First-principles data

CdGa2O4 spinel by DFT (PBE) → D_calc 6.303 g/cm^3, ⟨dNN⟩ 2.056 Å, lattice parameter along the a axis 8.732 Å, mean separation ⟨d⟩ between gallium and its 6 closest neighbors 2.039 Å; vs measured: density 6.62 g/cm³ (spinel, X-ray density), a = 8.59 Å (spinel)
ScMgAlO4 (space group Imma) by DFT-LDA → D_calc 3.648 g/cm^3, ⟨dNN⟩ 1.946 Å, lattice parameter along the a axis 5.809 Å, b-axis lattice constant 6.004 Å, lattice constant c 8.364 Å, mean separation ⟨d⟩ between magnesium and its 4 closest neighbors 1.976 Å
Ga3AsSbP (space group Cm) by DFT (PBEsol) → D_calc 5.140 g/cm^3, ⟨dNN⟩ 2.421 Å, lattice parameter along the a axis 20.97 Å, b-axis lattice constant 4.043 Å, lattice constant c 6.659 Å, interaxial angle β in the conventional cell 90.01 deg
LuScTaNbO8 (space group P2) by DFT (PBEsol) → D_calc 7.204 g/cm^3, ⟨dNN⟩ 1.958 Å, lattice parameter along the a axis 4.911 Å, b-axis lattice constant 5.677 Å, lattice constant c 5.146 Å, interaxial angle β in the conventional cell 92.50 deg
Al2AsPO8 (space group I-4) by DFT (PBEsol) → D_calc 2.471 g/cm^3, ⟨dNN⟩ 1.636 Å, lattice parameter along the a axis 7.185 Å, lattice constant c 14.98 Å, mean separation ⟨d⟩ between arsenic and its 4 closest neighbors 1.694 Å, mean separation ⟨d⟩ between phosphorus and its 4 closest neighbors 1.535 Å
Hf2PbSiO8 (space group I-4m2) by DFT (PBEsol) → D_calc 8.142 g/cm^3, ⟨dNN⟩ 1.877 Å, lattice parameter along the a axis 6.731 Å, lattice constant c 6.484 Å, mean separation ⟨d⟩ between hafnium and its 4 closest neighbors 2.114 Å
SnGeSi2C4 (space group Pm) by DFT (PBEsol) → D_calc 5.066 g/cm^3, ⟨dNN⟩ 1.927 Å, mean separation ⟨d⟩ between tin and its 4 closest neighbors 2.096 Å, mean separation ⟨d⟩ between germanium and its 4 closest neighbors 1.989 Å
SrSn2Pb (space group P4/mmm) by DFT (PBE) → D_calc 7.326 g/cm^3, ⟨dNN⟩ 3.493 Å, lattice parameter along the a axis 4.944 Å, lattice constant c 4.935 Å, mean separation ⟨d⟩ between lead and its 12 closest neighbors 3.494 Å, mean separation ⟨d⟩ between tin and its 12 closest neighbors 3.494 Å
CuCr2S4 (space group Fd-3m) by DFT (PBEsol) → D_calc 4.327 g/cm^3, ⟨dNN⟩ 2.259 Å, lattice parameter along the a axis 9.684 Å, mean separation ⟨d⟩ between chromium and its 6 closest neighbors 2.350 Å; vs measured: a = 9.822 Å (spinel, X-ray diffraction)
Y2InCu (space group P4/mmm) by r2SCAN meta-GGA → D_calc 6.129 g/cm^3, ⟨dNN⟩ 3.153 Å, mean separation ⟨d⟩ between copper and its 8 closest neighbors 3.153 Å, mean separation ⟨d⟩ between indium and its 8 closest neighbors 3.153 Å
ordered CdSe0.5S0.5 (space group P-4m2) by DFT (PBEsol) → D_calc 5.266 g/cm^3, ⟨dNN⟩ 2.561 Å, mean separation ⟨d⟩ between selenium and its 4 closest neighbors 2.624 Å, mean separation ⟨d⟩ between sulfur and its 4 closest neighbors 2.540 Å
LiCuZr4Sb6 (space group I-42m) by DFT (PBEsol) → D_calc 7.413 g/cm^3, ⟨dNN⟩ 2.861 Å, lattice parameter along the a axis 5.531 Å, lattice constant c 17.07 Å, mean separation ⟨d⟩ between copper and its 8 closest neighbors 2.853 Å, mean separation ⟨d⟩ between lithium and its 8 closest neighbors 2.909 Å